Calculations on In2GaAlO4 [P-3m1, No. 164] with PBEsol yield a crystal density of 6.653 g cm⁻³, an average nearest-neighbor distance of 2.038 Å, an a of 2.945 Å, a cell length c of 12.97 Å and a mean bond length between the In site and its 2 nearest neighbours of 2.251 Å.
Calculations on TiMo2WS8 [P3m1, No. 156] with PBE+D3(BJ) yield a crystal density of 5.378 g cm⁻³, an average nearest-neighbor distance of 2.405 Å, an a of 3.183 Å, a cell length c of 23.94 Å and a mean bond length between the W site and its 6 nearest neighbours of 2.413 Å.
Calculations on Sr2ZrHfO6 [Amm2, No. 38] (space group Cm before optimization) with PBEsol yield a crystal density of 6.410 g cm⁻³, an average nearest-neighbor distance of 2.152 Å, an a of 8.225 Å, a lattice parameter b of 5.812 Å, a cell length c of 5.863 Å and a minimum nearest-neighbour distance for Zr of 2.025 Å.
Calculations on YIn5N6 [P2/m, No. 10] with PBEsol yield a crystal density of 8.035 g cm⁻³, an average nearest-neighbor distance of 2.312 Å, an a of 5.723 Å, a lattice parameter b of 3.335 Å, a cell length c of 8.089 Å and a β angle of the conventional unit cell of 90.06 deg.